Calculated properties

formula & symmetry & system & method & result \\
\hline
Fe$_4$GaHf$_5$ & P4/mmm & - & LDA & elastic modulus C$_{33}$ 209.7 GPa; elastic modulus C$_{44}$ 63.77 GPa; highest spin magnetic moment among all atomic sites 0.316 Bohr magnetons; Voigt-Reuss-Hill Poisson ratio ν$_{VRH}$ 0.360; polycrystalline longitudinal sound velocity 4.389 km s⁻¹; polycrystalline transverse sound velocity 2.052 km s⁻¹ \\
Cu$_2$Si$_4$VZr & P4mm & - & r2SCAN & elastic modulus C$_{33}$ 225.6 GPa; elastic modulus C$_{44}$ 122.6 GPa; Voigt-Reuss-Hill Poisson ratio ν$_{VRH}$ 0.217; polycrystalline longitudinal sound velocity 7.163 km s⁻¹; polycrystalline transverse sound velocity 4.305 km s⁻¹; θ$_D$ from the mean sound velocity 588.4 K \\
HfO$_4$Sn$_2$ & P4$_2$/mbc & - & B3LYP & elastic modulus C$_{33}$ 174.5 GPa; elastic modulus C$_{44}$ 27.38 GPa; Voigt-Reuss-Hill Poisson ratio ν$_{VRH}$ 0.315 \\
Ta$_4$V$_5$ & P$\bar{3}$m1 & - & r2SCAN & elastic modulus C$_{33}$ 239.1 GPa; elastic modulus C$_{44}$ 54.23 GPa; Voigt-Reuss-Hill Poisson ratio ν$_{VRH}$ 0.393; polycrystalline longitudinal sound velocity 4.657 km s⁻¹; polycrystalline transverse sound velocity 1.952 km s⁻¹; θ$_D$ from the mean sound velocity 263.9 K \\
CsI$_3$Li$_2$ & P$\bar{4}$m2 & - & r2SCAN & elastic modulus C$_{33}$ 20.28 GPa; elastic modulus C$_{44}$ 8.65 GPa; Voigt-Reuss-Hill Poisson ratio ν$_{VRH}$ 0.291; polycrystalline longitudinal sound velocity 2.490 km s⁻¹; polycrystalline transverse sound velocity 1.351 km s⁻¹; θ$_D$ from the mean sound velocity 133.3 K \\
BiNb$_2$SbTi$_2$ & I4mm & - & PBEsol & elastic modulus C$_{33}$ 214.2 GPa; elastic modulus C$_{44}$ 3.97 GPa; Voigt-Reuss-Hill Poisson ratio ν$_{VRH}$ 0.414 \\
AuCaMgSi$_2$ & I$\bar{4}$m2 & at the lattice parameters of SrMgAuSi$_2$ & r2SCAN & elastic modulus C$_{33}$ 144.4 GPa; elastic modulus C$_{44}$ 47.46 GPa; Voigt-Reuss-Hill Poisson ratio ν$_{VRH}$ 0.228; polycrystalline longitudinal sound velocity 4.756 km s⁻¹; polycrystalline transverse sound velocity 2.824 km s⁻¹; θ$_D$ from the mean sound velocity 340.5 K \\
Ir$_7$Pd$_2$ & P$\bar{6}$2m & - & r2SCAN & elastic modulus C$_{33}$ 590.5 GPa; elastic modulus C$_{44}$ 71.39 GPa; Voigt-Reuss-Hill Poisson ratio ν$_{VRH}$ 0.396; polycrystalline longitudinal sound velocity 4.536 km s⁻¹; polycrystalline transverse sound velocity 1.883 km s⁻¹; θ$_D$ from the mean sound velocity 260.2 K \\
C$_2$CaCoFe & I$\bar{4}$m2 & - & r2SCAN & elastic modulus C$_{33}$ 194.5 GPa; elastic modulus C$_{44}$ 35.35 GPa; Voigt-Reuss-Hill Poisson ratio ν$_{VRH}$ 0.266; polycrystalline longitudinal sound velocity 6.932 km s⁻¹; polycrystalline transverse sound velocity 3.915 km s⁻¹; θ$_D$ from the mean sound velocity 574.4 K \\
Ir$_3$Ta & I4/mmm & - & HSE06 & elastic modulus C$_{33}$ 613.4 GPa; elastic modulus C$_{44}$ 267.2 GPa; Voigt-Reuss-Hill Poisson ratio ν$_{VRH}$ 0.239; polycrystalline longitudinal sound velocity 5.556 km s⁻¹; polycrystalline transverse sound velocity 3.252 km s⁻¹; θ$_D$ from the mean sound velocity 438.1 K \\
STaTe$_3$Zr & P3m1 & - & rVV10 & elastic modulus C$_{33}$ 45.42 GPa; elastic modulus C$_{44}$ 13.91 GPa; Voigt-Reuss-Hill Poisson ratio ν$_{VRH}$ 0.251 \\
Ag$_2$AlPd$_4$Zn & P4/mmm & - & r2SCAN & elastic modulus C$_{33}$ 177.4 GPa; elastic modulus C$_{44}$ 75.14 GPa; Voigt-Reuss-Hill Poisson ratio ν$_{VRH}$ 0.338; polycrystalline longitudinal sound velocity 4.625 km s⁻¹; polycrystalline transverse sound velocity 2.288 km s⁻¹; θ$_D$ from the mean sound velocity 310.0 K \\